DFT results

formula	symmetry	method	result
elpasolite Cs2NaYI6	-	HSE06	density 4.045 g/cm³; avg. NN distance r_NN 3.292 Å; a-axis lattice constant 12.32 Å; average distance from the I site to its 2 nearest neighbors 3.080 Å
TiHfMoC3 (titanium hafnium molybdenum carbide)	No. 44	r2SCAN	density 9.094 g/cm³; avg. NN distance r_NN 2.190 Å; a-axis lattice constant 3.132 Å; lattice constant b 4.433 Å; cell parameter along the c axis 9.426 Å; average distance from the Mo site to its 6 nearest neighbors 2.214 Å